First-principles data

Calculations on tetragonal Tl₂MnSiSe₄ (space group #121) with WC yield a net moment of 0.00 μB per atom.

Calculations on D019 MoCo₃ (space group #194) with PBEsol yield a net moment of 0.19 μB per atom.

With LDA, we obtain for trigonal VSn₃Se₈ (space group #164) ((0001) biaxial strain, ε = -1.5%) a net moment of 0.10 μB per atom.

Calculations on tetragonal VMn₂Ge (space group #123) ((100) biaxial strain, ε = +1.2%) with LDA+SOC yield a net moment of 0.20 μB per atom.

Calculations on Pu4As3P (space group Pm-3m) with TM yield a net moment of 2.49 μB per atom.

Calculations on tetragonal UOsGa₅ (space group #123) ((100) biaxial strain, ε = +2%) with PBEsol yield a net moment of 0.00 μB per atom.

Calculations on orthorhombic Pd₃Ni₄ (space group #71) with r2SCAN yield a net moment of 0.60 μB per atom.

With LDA, we obtain for trigonal Zr₂TiVS₈ (space group #164) (external pressure of 2 GPa) a net moment of 0.08 μB per atom.

With r²SCAN0, we obtain for monoclinic Cu₂MnSiS₃Se (space group #8) a net moment of 0.62 μB per atom.

With r2SCAN, we obtain for tetragonal La₂NiO₄ (space group #139) ((001) biaxial strain, ε = -1%) a net moment of 0.28 μB per atom.

With vdW-DF-cx, we obtain for tetragonal Cs₃TiF₆ (space group #139) a net moment of 0.10 μB per atom.

Calculations on Fe3PtPdNi7 (space group Pmmm) (+1.8% shear strain between [010] and [001]) with PBEsol yield a net moment of 1.13 μB per atom.